bare ruthenium(0001) versus amorphous TiO2, OH coverage 4.1 nm⁻², initial uptake of (1,3-cyclohexadiene)(p-cymene)ruthenium with no inhibitor, precursor partial pressure 10 Pa
functional: transition-state theory on optB88-vdW//r²SCAN+rVV10 (no better than guessing on published processes)
remark: r2SCAN+rVV10 missed its lab check on sticking probabilities; first steps on ideal surfaces, not a film's selectivity; one patch of a glass that a learned potential made; this approach missed its lab check on selectivity; uptake on Ru(0001) may be too high; uptake on TiO2 may be too low
log10 of the ratio of the uptake rate on Ru(0001) to that on TiO2 at 150 °C: 0.0